α-cristobalite SiO2(101) with a single-silanol density of 4.9 nm⁻², band of the Si-O stretch of OH bonded to Si (mixed with the bend of OH bonded to Si; motion of the slab's own bonds; 6 modes per cell) at the reacting site before the step O-SiMe3* + Si2Cl6 → O-Si(SiCl3)Cl2* + SiMe3Cl (earlier: SiMe3(NMe2) binds at O-H and loses NMe2 as HNMe2; SiCl3 = trichlorosilyl), in-plane cell area of 1.6 nm² by rev-vdW-DF2 => average bond length for the stretching mode 1.645 Å
hydroxylated m-HfO2(-111) surface (OH coverage: 2.3 nm⁻² terminal, 2.3 nm⁻² bridging), band of the antisymmetric Hf-O stretch of O bonded to three Hf and Ru (the higher in wavenumber of 2 such; one mode per cell) at the reacting site after the step O-H* + RuCp2 → O-Ru(C5H5)* + CpH, in-plane cell area of 1.3 nm² by PBEsol (remark: the product may have lower forms) => average bond length for the stretching mode 2.141 Å
bare monoclinic ZrO2(-111), band of the symmetric Hf-O stretch of O bonded to Hf and two Zr (mixed with the skeletal bend at Zr bonded to seven O; one mode per cell) at the reacting site after the step HfCl3* → HfCl2* + Cl* (earlier: HfCl4 dissociates at its bond to Cl), 1.3 nm² cell by r2SCAN+rVV10 (remark: the product may have lower forms) => average bond length for the stretching mode 2.003 Å, Cartesian IFC between the bonded atoms in the bond direction 12.8 eV/Å², contrib. of named motion to band 46 %
2×1 Si(001) surface (clean except at the reaction site), band of the Sn-H stretch of SnH bonded to three Si (one mode per cell) at the reacting site before the step H* + H* → H2(g) (at the two atoms of one dimer (Si-H and Sn-H)), in-plane cell area of 2.4 nm² by r2SCAN+rVV10 => average bond length for the stretching mode 1.714 Å, Cartesian IFC between the bonded atoms in the bond direction 12.5 eV/Å²
pristine Mo(110) slab, band of the C-H stretch of CH bonded to two C and Mo (one mode per cell) at the reacting site before the step C5H5* → C5H4* + H* (earlier: Cp is adsorbed alone), in-plane cell area of 1.1 nm² by rev-vdW-DF2 => average bond length for the stretching mode 1.090 Å
pristine Rh(111) slab, band of the symmetric N-H stretch of NH2 bonded to N and Rh (one mode per cell) at the reacting site after the step N2H4 → NHNH2* + H* (N2H4 dissociates at a bond to H), in-plane cell area of 1.0 nm² by r2SCAN+rVV10 (remark: the product may have lower forms) => average bond length for the stretching mode 1.020 Å, Cartesian IFC between the bonded atoms in the bond direction 38.6 eV/Å²
pristine Co(0001) slab, band of the antisymmetric Mo-Cl stretch of Cl bonded to Co and Mo (one mode per cell) at the reacting site after the step MoOCl4 → MoOCl3* + Cl*, in-plane cell area of 0.8 nm² by rev-vdW-DF2 (remark: the product may have lower forms) => average bond length for the stretching mode 2.366 Å
bare Ir(111), band of the Ir-Si stretch of Si bonded to three C and Ir (mixed with the skeletal bend at Si bonded to three C and Ir; one mode per cell) at the reacting site after the step SiHMe3 → SiMe3* + H*, 1.0 nm² cell by PBEsol (remark: the product may have lower forms) => average bond length for the stretching mode 2.429 Å
β-Si3N4(0001) with 6.0 NH2/nm² and 6.0 NH/nm², band of the Si-N stretch of NH2 bonded to Si (mixed with the motion of the slab's own bonds; 4 modes per cell) at the reacting site before the step N-H* + Hf(MeCp)2Me(OMe) → N-Hf(MeCp)2(OMe)* + CH4, in-plane cell area of 1.5 nm² by PBEsol => average bond length for the stretching mode 1.732 Å
Ru(0001) surface with a (2×2) overlayer of O in hcp hollows at 0.25 ML coverage, band of the antisymmetric W-F stretch of F bonded to W (one mode per cell) at the reacting site after the step WF6 → WF5* + F*, in-plane cell area of 1.0 nm² by r2SCAN+rVV10 (remark: the product may have lower forms) => average bond length for the stretching mode 1.833 Å, Cartesian IFC between the bonded atoms in the bond direction 30.1 eV/Å²
amorphous InGaZnO4 with 6.9 OH per nm², band of the Si-O stretch of O bonded to Ga and Si (one mode per cell) at the reacting site before the step O-H* + O-Si(SiCl3)Cl2* → (O)2Si(SiCl3)Cl* + HCl (earlier: Si2Cl6 binds at O-H and loses Cl as HCl; SiCl3 = trichlorosilyl), 1.2 nm² cell by r2SCAN+rVV10 (remark: one small patch, and a learned potential made the glass) => average bond length for the stretching mode 1.589 Å, Cartesian IFC between the bonded atoms in the bond direction 33.6 eV/Å²
clean GaAs(110) slab, band of the symmetric N-C stretch of CH3 bonded to N (one mode per cell) at the reacting site after the step SiMe3(NMe2) → SiMe3* + NMe2*, in-plane cell area of 1.4 nm² by rev-vdW-DF2 (remark: the product may have lower forms) => average bond length for the stretching mode 1.448 Å
hydroxylated α-Al2O3(0001), with 15.3 bridging OH per nm², band of the C-C stretch of CH3 bonded to C (one mode per cell) at the reacting site after the step O-SiMe3* + ZnEt2 → O-ZnEt* + SiMe3Et (earlier: SiMe3(NMe2) binds at O-H and loses NMe2 as HNMe2), 1.4 nm² cell by rev-vdW-DF2 (remark: the product may have lower forms) => average bond length for the stretching mode 1.537 Å
AlN(10-10) with all Al on-top sites singly occupied by NH2 and all N on-top sites by H, band of the antisymmetric N-H stretch of weakly hydrogen-bonded NH2 bonded to Al (2 modes per cell) at the reacting site before the step N-H* + N-Hf(NH2)3* → (N)2Hf(NH2)2* + NH3 (earlier: HfCl4 binds at N-H and loses Cl as HCl, then NH3 replaces the grafted group's Cl with NH2, releasing HCl (three times)), in-plane cell area of 0.9 nm² by r2SCAN+rVV10 => average bond length for the stretching mode 1.013 Å, Cartesian IFC between the bonded atoms in the bond direction 41.5 eV/Å², H···N H-bond distance 2.29 Å